DFT results

When Zr3Ga4 in Immm is calculated with SG4, the density of states within about 0.2 eV of the Fermi level is 0.457 states/eV per atom. We ran DFT-HSE06 on tetragonal RbKH₂I₄ in I422, #97 (under uniaxial strain of -1.5% in the [100] direction) and found that its volume is 37.7 Å³ per atom. When monoclinic CoAl₂Ge₂ in C2/m, #12 is calculated with DFT-r2SCAN, the volume is 15.4 Å³ per atom. We ran DFT-PBEsol on hexagonal MgSc₂N in P6₃/mmc, #194 ((0001) biaxial strain, ε = -3%) and found that its volume is 16.6 Å³ per atom. We ran HSE06+D3 on orthorhombic GeH₃Cl in Cmc2₁, #36 ((001) biaxial strain, ε = +2%) and found that its electron effective mass is 0.59 electron masses. When Cu6NbVTe8 in P-4m2 is calculated with MACE-MPA-0 (machine-learned potential), the elastic constant C44 is 21.24 GPa, the Poisson's ratio (Hill average) is 0.213, the longitudinal speed of sound in a polycrystal is 3.076 km/s, the transverse speed of sound in a polycrystal is 1.857 km/s and the elastic Debye temperature is 203.6 K. When trigonal Sr₂CuH₆ in P3̄m1, #164 is calculated with DFT-r2SCAN, the formation energy is -0.35 eV per atom. We ran MACE-MPA-0 (machine-learned potential) on rhombohedral Sc₃CrHf₃N₈ in R3̄m, #166 and found that its elastic constant C44 is 136.1 GPa, its Poisson's ratio (Hill average) is 0.226, its longitudinal speed of sound in a polycrystal is 7.004 km/s, its transverse speed of sound in a polycrystal is 4.168 km/s and its elastic Debye temperature is 604.9 K.